Simulation summary

| Compound | Space group | System | Method | Result |
|---|---|---|---|---|
| 2H delafossite silver aluminate | - | +0.75% biaxial strain in the (11-20) plane | GAM | lowest optical phonon at the zone centre (negative if imaginary) 47.68 cm⁻¹; mean electronic relative permittivity 5.360; long-wavelength refractive index (mean over directions) 2.315 |
| lead metaniobate | C2/m | -1.5% biaxial strain in the (001) plane | GGA-PBEsol | lowest optical phonon at the zone centre (negative if imaginary) 57.03 cm⁻¹ |